Simulation summary

PbGe0.75Zr0.25O3/BaTi0.75Sn0.25O3 interface, coherently strained to (001)-oriented BaTi0.75Sn0.25O3; a dielectric-dependent hybrid with spin–orbit coupling (remark: this method failed a lab check: barrier for electrons); conduction band offset (BaTi0.75Sn0.25O3 relative to PbGe0.75Zr0.25O3) -0.369 eV
Y0.5La0.5ScO3/Na0.5K0.5TaO3 interface, coherently strained to (001)-oriented Y0.5La0.5ScO3; a dielectric-dependent hybrid with spin–orbit coupling (remark: this method failed a lab check: barrier for electrons); conduction band offset (Na0.5K0.5TaO3 relative to Y0.5La0.5ScO3) -2.481 eV
GaSb₀.₈₁₂₅As₀.₁₈₇₅/In₀.₆₂₅Al₀.₃₇₅As₀.₇₅Sb₀.₂₅ interface, coherently strained to (001)-oriented GaSb; HSE06 with spin–orbit coupling; conduction band offset (In0.625Al0.375As0.75Sb0.25 relative to GaSb0.8125As0.1875) -0.111 eV; valence band offset (GaSb0.8125As0.1875 relative to In0.625Al0.375As0.75Sb0.25) 0.416 eV; calculated Eg(GaAs₀.₁₈₇₅Sb₀.₈₁₂₅) 0.371 eV; calculated Eg(In₀.₆₂₅Al₀.₃₇₅As₀.₇₅Sb₀.₂₅) 0.676 eV
Al₀.₆₂₅In₀.₃₇₅P/Ga₀.₉₃₇₅Al₀.₀₆₂₅As interface, coherently strained to (001)-oriented GaAs; HSE06 with spin–orbit coupling; conduction band offset (Ga0.9375Al0.0625As relative to Al0.625In0.375P) 0.003 eV; valence band offset (Al0.625In0.375P relative to Ga0.9375Al0.0625As) -0.770 eV; calculated Eg(In₀.₃₇₅Al₀.₆₂₅P) 2.141 eV; calculated Eg(Al₀.₀₆₂₅Ga₀.₉₃₇₅As) 1.373 eV
Ga₀.₅In₀.₅P/Ga₀.₄₃₇₅Al₀.₅₆₂₅As interface, coherently strained to (001)-oriented GaAs; HSE06 with spin–orbit coupling; conduction band offset (Ga0.4375Al0.5625As relative to Ga0.5In0.5P) 0.183 eV; valence band offset (Ga0.5In0.5P relative to Ga0.4375Al0.5625As) -0.167 eV; calculated Eg(In₀.₅Ga₀.₅P) 1.940 eV; calculated Eg(Al₀.₅₆₂₅Ga₀.₄₃₇₅As) 1.956 eV
AlSb/Ga₀.₆₂₅Al₀.₃₇₅Sb interface, coherently strained to (001)-oriented Al₀.₁₈₇₅Ga₀.₈₁₂₅Sb; HSE06 with spin–orbit coupling; conduction band offset (Ga0.625Al0.375Sb relative to AlSb) -0.138 eV; valence band offset (AlSb relative to Ga0.625Al0.375Sb) -0.281 eV; calculated Eg(AlSb) 1.473 eV; calculated Eg(Al₀.₃₇₅Ga₀.₆₂₅Sb) 1.055 eV
Al₀.₅In₀.₅P/Al₀.₂₅Ga₀.₇₅As₀.₉₃₇₅P₀.₀₆₂₅ interface, coherently strained to (001)-oriented GaAs; HSE06 with spin–orbit coupling; conduction band offset (Al0.25Ga0.75As0.9375P0.0625 relative to Al0.5In0.5P) 0.081 eV; valence band offset (Al0.5In0.5P relative to Al0.25Ga0.75As0.9375P0.0625) -0.608 eV; calculated Eg(In₀.₅Al₀.₅P) 2.199 eV; calculated Eg(Al₀.₂₅Ga₀.₇₅As₀.₉₃₇₅P₀.₀₆₂₅) 1.672 eV
Ga₀.₉₃₇₅Al₀.₀₆₂₅N/Ga₀.₈₇₅In₀.₁₂₅N interface, coherently strained to (101̄0)-oriented GaN; HSE06 with spin–orbit coupling; conduction band offset (Ga0.875In0.125N relative to Ga0.9375Al0.0625N) -0.367 eV; calculated Eg(Al₀.₀₆₂₅Ga₀.₉₃₇₅N) 3.323 eV; calculated Eg(In₀.₁₂₅Ga₀.₈₇₅N) 2.769 eV
In₀.₄₃₇₅Al₀.₅₆₂₅As₀.₀₆₂₅P₀.₉₃₇₅/In₀.₃₁₂₅Ga₀.₆₈₇₅P₀.₆₈₇₅Sb₀.₃₁₂₅ interface, coherently strained to (001)-oriented GaAs; HSE06 with spin–orbit coupling; conduction band offset (In₀.₃₁₂₅Ga₀.₆₈₇₅P₀.₆₈₇₅Sb₀.₃₁₂₅ relative to In₀.₄₃₇₅Al₀.₅₆₂₅As₀.₀₆₂₅P₀.₉₃₇₅) 0.107 eV; valence band offset (In₀.₄₃₇₅Al₀.₅₆₂₅As₀.₀₆₂₅P₀.₉₃₇₅ relative to In₀.₃₁₂₅Ga₀.₆₈₇₅P₀.₆₈₇₅Sb₀.₃₁₂₅) -1.047 eV; calculated Eg(In₀.₄₃₇₅Al₀.₅₆₂₅As₀.₀₆₂₅P₀.₉₃₇₅) 2.147 eV; calculated Eg(In₀.₃₁₂₅Ga₀.₆₈₇₅P₀.₆₈₇₅Sb₀.₃₁₂₅) 1.207 eV
Ga₀.₈₇₅Al₀.₁₂₅Sb/GaSb interface, coherently strained to (001)-oriented GaSb; HSE06 with spin–orbit coupling; conduction band offset (GaSb relative to Ga0.875Al0.125Sb) -0.069 eV; valence band offset (Ga0.875Al0.125Sb relative to GaSb) -0.058 eV; calculated Eg(Al₀.₁₂₅Ga₀.₈₇₅Sb) 0.716 eV; calculated Eg(GaSb) 0.589 eV
Ga₀.₆₂₅Al₀.₃₇₅As/Mg₀.₆₂₅Zn₀.₃₇₅S interface, coherently strained to (110)-oriented Ge; HSE06 with spin–orbit coupling (remark: this method failed a lab check: barrier for electrons); conduction band offset (Mg0.625Zn0.375S relative to Ga0.625Al0.375As) -0.069 eV
Al0.3125Ga0.6875As0.4375P0.5625/GaAs on GaAs(110); HSE06 with spin–orbit coupling; conduction band offset (GaAs relative to Al₀.₃₁₂₅Ga₀.₆₈₇₅As₀.₄₃₇₅P₀.₅₆₂₅) -0.268 eV; valence band offset (Al₀.₃₁₂₅Ga₀.₆₈₇₅As₀.₄₃₇₅P₀.₅₆₂₅ relative to GaAs) -0.365 eV; calculated Eg(Al₀.₃₁₂₅Ga₀.₆₈₇₅As₀.₄₃₇₅P₀.₅₆₂₅) 1.938 eV; calculated Eg(GaAs) 1.304 eV